- PdSeS [#198]: WC DOS near E_F (about ±0.4 eV) 0.595 states/eV per atom
- ordered Sc2P0.5As0.5Bi [#74]: DFT (r2SCAN) DOS near E_F (about ±0.4 eV) 0.201 states/eV per atom
- Mn2CoFe3 [#164]: DFT (PBEsol) DOS near E_F (about ±0.4 eV) 1.345 states/eV per atom, spin polarization ratio near the Fermi energy 25.60 %, largest on-site spin moment 2.052 Bohr magnetons, E_MCA (positive: easy axis, negative: easy plane) 0.018 meV/atom, MAE density (easy axis if positive) 0.275 MJ/m³, atomic orbital magnetic moment (most magnetic element) 0.043 Bohr magnetons
- La3Pt2NiIn3 [#157]: rev-vdW-DF2 DOS near E_F (about ±0.4 eV) 0.682 states/eV per atom
- Ta2Ni5 [#15], neutral tantalum interstitial (Ta_i), 28-atom simulation cell: TM DOS near E_F (about ±0.4 eV) 0.695 states/eV per atom
- As3Te4 [#12]: r²SCAN+D3(BJ) DOS near E_F (about ±0.4 eV) 0.270 states/eV per atom
- Zr2Si [#189]: DFT (LDA) DOS near E_F (about ±0.4 eV) 0.809 states/eV per atom
- TaV5Rh2 [#115]: hybrid DFT (HSE06) DOS near E_F (about ±0.4 eV) 0.550 states/eV per atom
- Ba2Ti2PN3 [Imma]: DFT (LDA) DOS near E_F (about ±0.4 eV) 0.101 states/eV per atom
- La2AgGa10 [C2/m]: WC DOS near E_F (about ±0.4 eV) 0.315 states/eV per atom
- L12 TiAl3, substitutional tungsten impurity at the titanium site (W_Ti), with 25% tungsten: DFT (PBEsol) DOS near E_F (about ±0.4 eV) 0.652 states/eV per atom
- A15 Nb3Si [Pm-3n]: OFR2 DOS near E_F (about ±0.4 eV) 1.085 states/eV per atom
- V15Mn [#65]: DFT (r2SCAN) DOS near E_F (about ±0.4 eV) 1.439 states/eV per atom
- Y5Ge3 [P63/mcm]: hybrid DFT (HSE06) DOS near E_F (about ±0.4 eV) 0.395 states/eV per atom
- Ti3Co4Zn [#12]: DFT (r2SCAN) DOS near E_F (about ±0.4 eV) 0.412 states/eV per atom, spin polarization ratio near the Fermi energy 58.25 %, largest on-site spin moment 1.135 Bohr magnetons
- LaRh6Si4 [P-6m2], As substituting for Si (8-fold site), 1 in 12: DFT (PBEsol) DOS near E_F (about ±0.4 eV) 0.368 states/eV per atom
- Sc2SbS [#166], substitutional selenium impurity at the sulfur site (Se_S), on 1 of 7 sublattice sites: r²SCAN-L DOS near E_F (about ±0.4 eV) 0.469 states/eV per atom
- Pd6InSb [#187], substitutional lead impurity at the indium site (Pb_In), on 1 of 6 sublattice sites: hybrid DFT (HSE06) DOS near E_F (about ±0.4 eV) 0.301 states/eV per atom
- Ta4VS8 [#8]: DFT (PBEsol) DOS near E_F (about ±0.4 eV) 0.595 states/eV per atom, spin polarization ratio near the Fermi energy 15.39 %, largest on-site spin moment 0.627 Bohr magnetons
- PdAu7 [#225], substitutional platinum impurity at the palladium site (Pt_Pd), on 1 of 4 sublattice sites: DFT (r2SCAN) DOS near E_F (about ±0.4 eV) 0.264 states/eV per atom
- LaPdP [#194], substitutional barium impurity at the lanthanum site (Ba_La), on 1 of 8 sublattice sites: rev-vdW-DF2 (remark: doubtful) DOS near E_F (about ±0.4 eV) 0.234 states/eV per atom
- Pd4Cu3As [#139], neutral arsenic vacancy (V_As), 32-atom simulation cell: r²SCAN+D3(BJ)-ATM DOS near E_F (about ±0.4 eV) 0.354 states/eV per atom
- Pd3Ag13 [#38], substitutional platinum impurity at the silver site (Pt_Ag) (site 4 of 7), on 1 of 26 sublattice sites: DFT (r2SCAN) DOS near E_F (about ±0.4 eV) 0.259 states/eV per atom
- Pt2Te3 [#166], substitutional nickel impurity at the platinum site (Ni_Pt) (next to 6 Te), on 1 of 16 sublattice sites: N12 DOS near E_F (about ±0.4 eV) 0.401 states/eV per atom